Q: What does SevenNet-0 (machine-learned potential) give for HfNb$_{2}$O$_{6}$ (space group P4$_{2}$/mnm, No. 136)?
A: The ΔH$_{f}$ is -2.79 eV atom⁻¹.

Task: estimate the GGA-PBEsol result for GePb$_{3}$Sn$_{2}$ (space group P3m1, No. 156).
Answer: ΔH$_{f}$ 0.22 eV atom⁻¹

Task: estimate the LDA result for AgCo (space group P-6m2, No. 187) (remark: doubtful: it includes the strain energy of another functional's geometry).
Answer: ΔH$_{f}$ 0.52 eV atom⁻¹

Task: estimate the r2SCAN+rVV10+SOC result for Ag$_{2}$CuSn (space group Pmm2, No. 25) (remark: doubtful: it includes the strain energy of another functional's geometry).
Answer: ΔH$_{f}$ 0.07 eV atom⁻¹

Q: What does AM05 give for TaNb (space group Cmme)?
A: The ΔH$_{f}$ is 0.00 eV atom⁻¹.

Task: estimate the GGA-PBE result for Sr2ZrTiO6 (space group Fm-3m).
Answer: ΔH$_{f}$ -3.22 eV atom⁻¹

Q: What does GGA-PBE give for ilmenite-type LiO$_{3}$Ta?
A: The ΔH$_{f}$ is -2.69 eV atom⁻¹.
As measured, LiO3Ta (hexagonal, R3c) has a formation enthalpy of -1419.2 kJ/mol (298 K).

Q: What does GGA-PBEsol give for O$_{4}$SnTi (space group P6$_{3}$mc, No. 186)?
A: The ΔH$_{f}$ is -2.18 eV atom⁻¹.